Computed values

[DFT-PBEsol] NbTa5C6 (C2/m), (100) surface, 4.7 Å film: surface energy γ = 3.8 J m⁻²
[r²SCAN+rVV10] Au2Sr (P6/mmm), (11-20) surface, 12.0 Å film: electron work function = 3.6 eV
[DFT-PBE] SnGeO4 (I41md), (110) surface, 4.7 Å film: valence band maximum below the vacuum level = 8.2 eV
[r²SCAN+D3(BJ)] BiTeI (bismuth telluroiodide) (P6_3mc): average volume per atom = 39 Å³/atom
[optB88-vdW] ZrHfSe2Te2 (P2/m): average volume per atom = 29 Å³/atom
[DFT-r2SCAN] InMg5 (P-62m), (10-10) surface, 19.2 Å film: DOS within ~0.2 eV of E_F = 0.422 states/eV per atom
[DFT-PBE] NiCoRu2 (Pmmm), (110) surface, 8.4 Å film: electron work function = 4.9 eV
[DFT-PBEsol] CoFe (Pm-3m): DOS within ~0.2 eV of E_F = 0.753 states/eV per atom, spin polarization near the Fermi level = -64.66 %, largest atomic spin magnetic moment = 2.683 Bohr magnetons [lab value: ordered moment 3.05 μB (ordered CsCl type, for Fe, approximate)]
[DFT-r2SCAN] Al2Ga3As5 (Cm), Fe_Ga center (site 1 of 3), 1 in 9: net spin magnetization integrated over the cell = 5 Bohr magnetons, largest atomic spin magnetic moment = 3.601 Bohr magnetons
[DFT-PBE] AuCoFe2 (Pmmm), (110) surface, 8.7 Å film (remark: doubtful): spin polarization near the Fermi level = -74.80 %
[DFT-PBE] Zn2CdSSe2 (Cm), (010) surface, 8.1 Å film: CBM depth below vacuum = 4.0 eV
[DFT-PBE] NbTaP2 (Pmm2): DOS within ~0.4 eV of E_F = 0.225 states/eV per atom
[DFT-r2SCAN] InScN2 (Cm): calculated bandgap energy = 1.9 eV
[DFT-PBEsol] NiTeSe (P3m1), (11-20) surface, 3.7 Å film: mean nearest-neighbour distance = 2.342 Å, height difference between the highest and lowest nuclei in the film = 2.244 Å, shortest interatomic distance d_min = 2.320 Å
[DFT-PBEsol] InCdNiLi (F-43m), (110) surface, 4.5 Å film: DOS within ~0.2 eV of E_F = 0.643 states/eV per atom
[DFT-PBEsol] InSc2YN4 (I-4m2), (100) surface, 11.5 Å film: CBM depth below vacuum = 2.8 eV